First-principles data

| Crystal | Space group | Case | Theory | Remark | Substitutional energy [eV] |
|---|---|---|---|---|---|
| Cu$_{2}$Ge$_{4}$VZr | #99 | Al on the Ge site (next to 4 Cu and 4 V), sublattice concentration 1/16 | r2SCAN meta-GGA | - | -0.24 |
| chalcopyrite P$_{2}$SnZn | - | Br on the P site, sublattice concentration 1/16 | PET-MAD-S 1.6 (machine-learned potential) | - | 0.84 |
| CoCr$_{3}$Nb$_{2}$ | #166 | Ni on the Co site, sublattice concentration 1/4 | r²SCAN+rVV10 | doubtful: a missing or small moment may come from starting with too little spin, or none | -0.28 |
| GaInO$_{4}$Zn | #160 | Co on the Ga site, sublattice concentration 1/4 | r²SCAN+rVV10 | - | 2.72 |
| SnTi$_{3}$ | #221 | Au on the Sn site, sublattice concentration 1/8 | GGA-PBEsol | - | -0.08 |
| γ-GaSe | R3m | Ru substituting for Ga (site 2 of 2), 1 in 14 | rVV10 | - | 2.72 |
| monoclinic As2Se3 | P21/c | Te substituting for Se (site 1 of 3), 1 in 24 | rVV10 | - | 0.36 |
| AlSiCN | P3m1 | V substituting for Si, 1 in 18 | GGA-PBEsol | - | 2.26 |
| Ti4Cu3Al | P4mm | Nb substituting for Ti (site 2 of 4), 1 in 16 | HSE06 hybrid DFT | - | 0.44 |
| O$_{8}$W$_{2}$Zr | #31 | Cl on the O site (site 4 of 6), sublattice concentration 1/32 | vdW-DF-cx | doubtful: it includes the strain energy of another functional's geometry | 1.87 |
| AsPdY | #157 | Ge on the As site (next to 3 Pd and 6 Y), sublattice concentration 1/9 | r2SCAN meta-GGA | doubtful | 0.84 |
| GeH$_{3}$K | #6 | Sn on the Ge site, sublattice concentration 1/6 | PET-OMat-S (machine-learned potential) | - | 0.39 |
| Au$_{2}$Nb$_{3}$ | #139 | Pb on the Au site, sublattice concentration 1/10 | GGA-PBEsol | - | 1.14 |
| InLa$_{3}$NiS$_{7}$ | #173 | Sb on the S site (site 1 of 3), sublattice concentration 1/14 | MACE-MPA-0 (machine-learned potential) | not the ground state | 3.19 |
| B$_{4}$MoV$_{2}$ | #71 | Ga on the B site (9-fold site), sublattice concentration 1/20 | r2SCAN meta-GGA | - | 3.25 |
| La6Sn2NO | Fm-3m | C substituting for O, 1 in 4 | GGA-PBEsol | - | 5.83 |
| YRuIrB2 | I-4m2 | Pt substituting for Ru, 1 in 5 | DFT-LDA | doubtful: it includes the strain energy of another functional's geometry | -0.45 |
| LiScC2O6 | R-3 | B substituting for C, 1 in 8 | HSE06 hybrid DFT | - | -0.08 |
| VRh3 | Pm-3m | Mo substituting for Rh, 1 in 24 | GGA-PBEsol | - | 0.62 |
| S$_{4}$TaTl$_{3}$ | #217 | Ti on the Ta site, sublattice concentration 1/4 | BEEF-vdW | - | 1.03 |
| NbMo3Se6Te2 | P1 | As substituting for Te (next to 1 Mo and 2 Nb), 1 in 4 | HSE06+D3(BJ) | doubtful: it includes the strain energy of another functional's geometry | 0.72 |
| HfMoN | #156 | C on the N site, sublattice concentration 1/9 | GGA-PBEsol | doubtful | 0.98 |
| CdMg$_{3}$S$_{4}$ | #215 | Hg on the Cd site, sublattice concentration 1/8 | r2SCAN meta-GGA | - | 1.21 |
| CuGaLa | #157 | Pd on the Cu site (next to 3 Ga and 6 La), sublattice concentration 1/18 | HSE06 hybrid DFT | - | -1.68 |